formula, symmetry, theory, result
orthorhombic O₇OsY₃, C222₁, DFT (r2SCAN), hole eff. mass (a direction) 1.2 m₀; hole effective mass along the b axis 47 m₀
Tb3Au3Ga8, Immm, DFT (r2SCAN), real part of the dielectric function at 633 nm 2.5; dielectric loss factor ε″ at 633 nm wavelength 34
Y3Ag3In8, Immm, DFT (r2SCAN), 4d orbital population per Y atom (occupied states) 2.1; DOS-weighted average of E − EF over occupied Y 4d states -2.13 eV; 4d orbital population per Ag atom (occupied states) 9.8; DOS-weighted average of E − EF over occupied Ag 4d states -5.31 eV; 5s orbital population per In atom (occupied states) 1.1; DOS-weighted average of E − EF over occupied In 5s states -6.21 eV
orthorhombic Mg₂Sc₂Y₃, Cmmm, DFT (r2SCAN), ωp 1.79 eV; square root of the mean-square Fermi velocity 2.23 ×10⁵ m/s; figure of merit ρ0λ 40.4 ×10⁻¹⁶ Ω m²; lowest free-carrier plasma energy 1.02 eV; maximum plasma energy ħω_p 2.65 eV; resistivity scaling figure of merit ρλ for the best axis 21.3 ×10⁻¹⁶ Ω m²
rhombohedral GaScTe₂, R-3m, r2SCAN+rVV10, real part of the dielectric function at 633 nm 22; dielectric loss factor ε″ at 633 nm wavelength 12
NaAuThSe3, Cmcm, r2SCAN+rVV10, mean Bader atomic volume of sodium 10.5 Å3; mean Bader atomic volume of gold 24.1 Å3; mean Bader atomic volume of thorium 21.2 Å3; mean Bader atomic volume of selenium 32.7 Å3
K4Pu3SbTe8, R-3m, r2SCAN+rVV10, mean Bader atomic volume of potassium 22.5 Å3; mean Bader atomic volume of plutonium 23.6 Å3; mean Bader atomic volume of antimony 25.6 Å3; mean Bader atomic volume of tellurium 49.2 Å3
monoclinic Br₈Hg₂PdTl₂, C2/m, r2SCAN+rVV10, occupied Pd 4d band center relative to the valence band maximum -1.55 eV; 4p orbital population per Br atom (occupied states) 5.4; occupied Br 4p band center relative to the valence band maximum -2.23 eV
MnRhSi, Pnma, DFT (r2SCAN), "resistivity × MFP, worst axis 28.1 ×10⁻¹⁶ Ω m²; current spin polarization 52 %"
tetragonal Mo₄Si₃W, I4/mcm, DFT (r2SCAN), compression modulus 261 GPa
scheelite-type SrMoO4, I41/a, DFT (r2SCAN), avg. Bader charge (Sr) 1.69 e; avg. Bader charge (Mo) 2.75 e; avg. Bader charge (O) -1.11 e
BaPbCu2F8, I422, r2SCAN+U, mean Bader atomic volume of barium 23.3 Å3; mean Bader atomic volume of lead 20.1 Å3; mean Bader atomic volume of copper 11.3 Å3; mean Bader atomic volume of fluorine 14.8 Å3
tetragonal Pd₉Te₂Ti, P4/mmm, DFT (r2SCAN), DOS at EF with SOC 0.72 per eV per atom
CsNp2O7, Pm, r2SCAN+U, total magnetic moment per atom 0.0 Bohr magnetons per atom
tetragonal K₂CaZr(C₂O₄)₄·8H₂O, I-4, r2SCAN+rVV10, E_form -1.5 eV atom⁻¹
monoclinic AuHfZn₁₁, C2/m, DFT (r2SCAN), reflectivity (450 nm) 59 %; reflectivity (550 nm) 58 %; reflectivity (633 nm) 60 %; reflectivity (650 nm) 60 %